DFT results

LaAgO3 (#57) | DFT-r2SCAN | √⟨u²⟩ per Cartesian component for Ag at 298 K 0.071 angstrom | √⟨u²⟩ per Cartesian component for La at 298 K 0.071 angstrom | √⟨u²⟩ per Cartesian component for O at 298 K 0.088 angstrom
Mn2ScInO6 (#146) | r2SCAN+U | √⟨u²⟩ per Cartesian component for Mn at 298 K 0.064 angstrom | √⟨u²⟩ per Cartesian component for Sc at 298 K 0.066 angstrom | √⟨u²⟩ per Cartesian component for In at 298 K 0.065 angstrom | √⟨u²⟩ per Cartesian component for O at 298 K 0.075 angstrom